Computed values

We ran r²SCAN on PBEsol geometries on randomly placed Si vacancies in Co2Si [Pnma] (3.1 per 100 lattice sites, or 9% of the Si sites, begun with parallel moments) (remark: any ferromagnetism of this host is weak, and may not be real; this functional tends to overestimate metals' moments) and found that its mean absolute local magnetic moment is 0.67 Bohr magnetons and its maximum absolute atomic magnetic moment is 1.76 Bohr magnetons.